First-principles data

amorphous SiO2 with 4.1 F per nm², etch step (*O)SiF3 + HF(g) → *OH + SiF4(g) (HF breaking the last Si-O back bond; once the site has reacted with 2 HF), at the Si that starts bonded to F at 1.56, F at 1.57, F at 1.57 and O at 1.60 Å, whose 1.60 Å bond breaks, 1.45 nm² cell by HSE06-D3(BJ)//r²SCAN+rVV10 (remark: one edge is a state of the slab's back; one patch of a glass that a learned potential made; one site of one small amorphous model; the surface is metastable, as it has a lower form) → bottom of the slab's unoccupied states relative to vacuum at the end of the step, with any evolved gas removed -1.82 eV